Task: estimate the RPBE//rev-vdW-DF2 result for the reaction SiH3N(CH3)2* → SiH2N(CH3)2* + H* on Si-terminated MnP-type RhSi(011) (axes b < a < c) precovered with 7.6 Cl per nm² (1.58 nm² cell) (remark: the layer rearranges into a higher form than its reference, and a lower one may exist; the reactant is unbound in this method, so this means little).
Answer: Ea from the adsorbed reactant 0.05 eV

Task: estimate the r2SCAN+rVV10 result for an N atom (in a molecule with no bond to the surface; bonded to 2 H and N; accepting an H bond from O) of intact adsorbed N2H4 on α-cristobalite SiO2(101) with 2.4 OSiMe3 and 2.4 OH per nm² (coverage 0.61 per nm²) (remark: one of several forms of this termination).
Answer: minimum bond distance r_min(N–H) 1.01 angstrom, longest N–H bond length 1.02 angstrom, N–N bond length 1.44 angstrom, H···A distance as acceptor A in O–H···A 1.64 angstrom and height relative to the topmost heavy atom of the surface before adsorption -1.9 angstrom

Q: What does DFT-PBEsol give for Th diffusion in fcc Ir along the Σ3 (111) symmetric tilt grain boundary with tilt axis [1-10] (remark: the same calculation in r2SCAN missed its lab check)?
A: The segregation energy, E_seg, with respect to the most stable bulk site in Ir (negative for attraction) is -0.21 eV.

Q: What does r2SCAN+rVV10 give for a shorted capacitor of polar (Pca21) HfO2 (111) between Ru(0001) electrodes (6 cation planes thick, hcp Ru strained to fit the film, abrupt single-domain model, polarization counted from cubic fluorite, polarized from bottom to top, with one O vacancy just above cation plane 4 from the bottom (by its place in the cubic fluorite), on a site that is fourfold in the bulk, one per 45 Å², neutral cell, planes counted from the interface that the polarization points away from) (remark: not checked against measurements)?
A: The Fermi-level density of states of cation layer 1 is 0.11 per eV per cation, the Fermi-level density of states of cation layer 2 is 0.0059 per eV per cation, the Fermi-level density of states of cation layer 3 is 0.018 per eV per cation, the Fermi-level density of states of cation layer 4 is 0.23 per eV per cation, the Fermi-level density of states of cation layer 5 is 0.097 per eV per cation and the Fermi-level density of states of cation layer 6 is 0.14 per eV per cation.

Q: What does harmonic transition-state theory on RPBE//rev-vdW-DF2 give for the reaction N2H4* → 2 NH2* on Ru(0001) precovered with 1.3 hfac per nm² (1.59 nm² cell, hfac: hexafluoroacetylacetonate)?
A: The log₁₀ of the forward rate constant kf (s⁻¹) at 200 °C is 8.2, the log₁₀ of the forward rate constant kf (s⁻¹) at 300 °C is 9.2, the log₁₀ of the forward rate constant kf (s⁻¹) at 400 °C is 9.8 and the log₁₀(k_−1/s⁻¹), reverse step, per site with θ = 1 for each reacting adsorbate, T = 300 °C is -0.1.

Task: estimate the DFT (r2SCAN) result for Na at the Σ5 (310)[001] symmetric tilt grain boundary in bcc Mo (most stable site, one solute atom per 0.78 nm²).
Answer: minimum Na-Mo distance from the solute 2.68 angstrom, Q_Bader(Na solute) 0.72 e and Na solute Voronoi volume 18.5 Å^3

Q: What does HSE06 on r2SCAN geometries give for an O atom (bonded to 1 In, 1 Ga and 2 Zn; 2.72 Å from the defect) at an O vacancy holding one H (charge -1; as H on metal; the missing O was bonded to 2 In and 1 Ga; nearest metals Ga at 1.6 Å, In at 1.6 Å, In at 2.8 Å, Ga at 3.2 Å and Zn at 3.5 Å) in amorphous InGaZnO_x (In/Ga/Zn molar ratio 2/1/2) (remark: such values missed their lab check; a learned potential made the glass; it may ionize in a larger cell; metals trap two of the electrons, and in HSE06 such forms are almost never as stable as charge +1)?
A: The NQCC C_Q for ¹⁷O is -1.90 MHz.

Q: What does transition-state theory with Eckart tunneling on CCSD(T)//ωB97X-D3(BJ) give for the gas-phase proton-transfer reaction Sn(CH3)Cl3 + HCl → SnCl4 + CH4 (remark: the same calculation in ωB97M-V missed its lab check on rates; its basis overbinds saddles with such heavy atoms, so the barrier is probably too low)?
A: The log₁₀[k∞(100 °C)/(cm³ molec⁻¹ s⁻¹)] is -35.0, the log₁₀[k∞(200 °C)/(cm³ molec⁻¹ s⁻¹)] is -30.5, the log₁₀[k∞(300 °C)/(cm³ molec⁻¹ s⁻¹)] is -27.5 and the log₁₀[k∞(400 °C)/(cm³ molec⁻¹ s⁻¹)] is -25.4.

Task: estimate the PBE0-D3(BJ) on r2SCAN+rVV10 geometries result for the reaction B-N + H2S → B-SH + H-N of one molecule with one B-N bond in sp²-bonded amorphous BN (at one 1.51 Å bond picked as typical, with the attacked B bonded to 3 N, and the leaving N to 3 B at angles of 102° and 125° to the bond) (remark: not checked against measurements; the glass is a bond-switching model).
Answer: E(pre-reaction complex) − E(empty glass) − E(free molecule) -0.20 eV

Q: What does DFT (r2SCAN) give for an O atom (bonded to 3 In and 1 Zn; 3.03 Å from the defect) at interstitial H (charge +1; as a hydroxyl; nearest metals Zn at 2.4 Å, Zn at 2.6 Å, In at 2.7 Å, In at 2.9 Å and In at 2.9 Å) in amorphous In-Zn oxide (In:Zn = 2:1) (remark: not checked against measurements; a learned potential made the glass; without the cell's charged background, about 0.2 eV higher per unit of positive charge; with the core hole its sign may differ)?
A: The O 1s binding energy shift in the initial-state approximation, relative to the O mean in the pristine film is 0.04 eV and the defect-induced initial-state shift in the O 1s binding energy of the same atom is 0.17 eV.

Q: What does DFT (r2SCAN) give for the (V_O–C_O) defect complex in o-hafnium oxide (Pca2_1) (charge -2, at a 4-fold site of O, C1 symmetry, local vibrational mode: the only one) (remark: may lie within the host's longitudinal optical band)?
A: The fractional contribution of the defect's carbon atom to the kinetic energy of the mode is 0.79.

Q: What does r2SCAN+rVV10 give for polar orthorhombic (space group No. 29) Hf0.5Zr0.5O2 co-substituted with Al (6.25% of cation sites) and Ti (3.12% of cation sites) plus compensating O-site vacancies (1.56% of O sites) (stress-free, one quasi-random Zr15Hf14Al2TiO63 cell)?
A: The average dynamical charge of Al, Born (transverse) is 3.35 e, the average dynamical charge of Hf, Born (transverse) is 5.22 e, the average dynamical charge of Zr, Born (transverse) is 5.30 e, the average dynamical charge of Ti, Born (transverse) is 5.25 e and the average dynamical charge of O, Born (transverse) is -2.61 e.